Calculated properties

Within PBE, Ti₂CN [P4/mmm] is found to have a density of states within about 0.2 eV of the Fermi level of 0.309 states/eV per atom and a mean Fermi velocity of 6.091 10⁵ m/s.
Na₃F₂Cl [C2/c] was studied in PBEsol, where its shear modulus (Hill average) equals 16.19 GPa, its Young's modulus (Hill average) equals 39.99 GPa, its highest zone-centre vibration of the computed cell equals 306.7 cm⁻¹, its energy relative to the Immm order equals -1.661 meV/atom, its Poisson's ratio (Hill average) equals 0.235 and its longitudinal speed of sound in a polycrystal equals 4.340 km/s.
FeCo₂NiB₄ [Pm] (uniaxial [010] strain of +1%) was studied in PBEsol, where its lattice constant a equals 3.893 Å, its lattice constant b equals 3.078 Å, its lattice constant c equals 5.082 Å, its density equals 7.517 g/cm³, its mean distance to the nearest neighbour equals 1.950 Å and its shortest distance from Co to its first shell of neighbours equals 2.028 Å.
Within SCAN, NbS2 [P-3m1] (at 8 GPa) (remark: doubtful: it includes the strain energy of another functional's geometry) is found to have an enthalpy relative to the trigonal prismatic (2H) structure of 21.09 meV/atom.
HfMnGe [P6̄2m] (ε = +1.5% along [0001], all other strain components zero) was studied in vdW-DF-cx, where its calculated band gap equals 0.0 eV.
Within WC, oldhamite (calcium sulfide) ((001) plane strained biaxially by -0.75%) is found to have a hole mass (harmonic mean over directions) of 0.483 m_e.
Within PBE, CdF2 [P42/mnm] (remark: doubtful) is found to have a hole mass (harmonic mean over directions) of 2.673 m_e.
Within r2SCAN, Rb₂CoP₂O₇ [Cc] is found to have a largest spin moment on one atom of 2.670 μB.
Ti2V2Si3Ge [Pm] (+2.4% uniaxial strain along [100]) was studied in MACE-MPA-0 (machine-learned potential), where its energy relative to the unstrained cell equals 6.320 meV/atom and its uniaxial stress, positive in tension equals 5.768 GPa.
Within PBE, AlZr [P-6m2] is found to have a density of 4.882 g/cm³, a mean distance to the nearest neighbour of 3.035 Å, a lattice constant a of 3.069 Å, a lattice constant c of 4.928 Å and a mean distance from the Al site to its 12 nearest neighbours of 3.052 Å. Experimentally, AlZr (Cmcm) has a density of 5.022 g/cm³ (X-ray density).
Within GFN1-xTB (tight binding), SiC₇ [P4̄3m] ((001) plane strained biaxially by +1.6%) is found to have a calculated smallest direct gap of 4.171 eV.
Within PBE+U, SrTlNiF6 [P-31c] is found to have a largest spin moment on one atom of 1.850 μB.
Within SevenNet-l3i5 (machine-learned potential), HfSi₃C₂Ge₂ [Pm] is found to have a lowest optical phonon at the zone centre (negative if imaginary) of 57.57 cm⁻¹.
Within LDA, Cd₃Se₂Te [P3m1] ((0001) plane strained biaxially by +1%) (remark: without LO-TO splitting) is found to have a highest zone-center phonon of 195 cm-1.
EuLa₃Pt₅As₈ [Amm2] was studied in PBE+U, where its lattice constant a equals 6.109 Å, its lattice constant b equals 6.468 Å and its lattice constant c equals 19.02 Å.
Within PET-OMat-S (machine-learned potential), CrFeB₈ [C2/m] is found to have a volume of 7 Å³/atom.
Within SevenNet-0 (machine-learned potential), TiPdZn₂ [P4/mmm] (remark: doubtful: it relaxed to a cell whose proportions differ from the given one's by over 8%) is found to have an elastic constant C44 of 45.18 GPa, a Poisson's ratio (Hill average) of 0.403, a longitudinal speed of sound in a polycrystal of 4.741 km/s, a transverse speed of sound in a polycrystal of 1.909 km/s and an elastic Debye temperature of 260.0 K.
An atomically thin sheet of cadmium iodide was studied in r2SCAN, where its calculated smallest direct gap equals 3.119 eV.
LiPt₂S₃ [R3̄m] was studied in PET-OMAD-S (machine-learned potential), where its lowest optical phonon at the zone centre (negative if imaginary) equals 74.69 cm⁻¹.
SnGe [R3̄m] ((112̄0) plane strained biaxially by -3%) was studied in PBEsol, where its density of states within about 0.2 eV of the Fermi level equals 0.191 states/eV per atom, its mean Fermi velocity equals 4.755 10⁵ m/s, its energy relative to the unstrained cell equals 14.90 meV/atom and its mean in-plane stress, positive in tension equals -2.656 GPa.
SiSn [P3m1] was studied in HSE06, where its calculated band gap equals 1.0 eV.
A sheet of MoSSe (-1% biaxial strain in its plane) was studied in PBE+SOC (remark: doubtful), where its electron affinity equals 3.5 eV.
Hf₂SnSiO₈ [Cmm2] ((010) plane strained biaxially by +0.75%) was studied in MACE-MPA-0 (machine-learned potential), where its volume equals 12 Å³/atom.
Within LDA, hexagonal boron nitride (uniaxial [11̄00] strain of +0.75%) (remark: doubtful) is found to have a hole mass (harmonic mean over directions) of 1.010 m_e.